clean (110) surface of molybdenum, HfCl4 adsorbed on a full inhibitor layer of butanethiol (bound by BuSH → C4H9S* + ½ H2; 5.9 per nm²), 1.54 nm² cell, gas at 10 Pa; transition-state theory on optB88-vdW//r²SCAN+rVV10 (remark: not checked against measurements; with estimated vibrations); lg θeq for molecular adsorption at 250 °C, with no reactions considered: -9.2
Hdmpd adsorbed on Ru(0001), Hdmpd: 2,4-dimethyl-1,3-pentadiene; r²SCAN+rVV10//rev-vdW-DF2 (remark: the same calculation in rev-vdW-DF2 missed its lab check on binding energies); Gibbs free energy change on adsorption (harmonic) at 200 °C and 10 Pa: -1.59 eV; Gibbs free energy change on adsorption (harmonic) at 300 °C and 10 Pa: -1.28 eV; Gibbs free energy change on adsorption (harmonic) at 400 °C and 10 Pa: -0.97 eV
the aqueous equilibrium [MoOF(OH)3]⁻ + H2O ⇌ [MoOF(OH)4]²⁻ + H⁺; r²SCAN-D4/SMD//B3LYP-D4 with no outer waters and a literature proton hydration energy (remark: the same calculation in ωB97M-V/SMD missed its lab check; the method's mean absolute error on like measurements is 4.0 log units); −log Ka at 25 °C: 18.9
the aqueous equilibrium [Ti(C4H4O6)(OH)2(H2O)2] ⇌ [Ti(C4H3O6)(OH)2(H2O)]⁻ + H2O + H⁺, ligand, in any protonation state: L-tartrate; r²SCAN-D4/SMD//B3LYP-D4 with no outer waters and a literature proton hydration energy (remark: the same calculation in ωB97M-V/SMD missed its lab check; the method's mean absolute error on like measurements is 4.0 log units); −log Ka at 25 °C: 0.6